Computed values

In3GaP4 [P-43m], -1% uniaxial strain along [110] | DFT-PBE | crystal density 4.498 g/cm³ | ⟨d_NN⟩ 2.471 angstrom | shortest P nearest-neighbour distance 2.413 angstrom | distance from P to its farthest first-shell neighbor 2.568 angstrom | average Poisson strain 0.256 %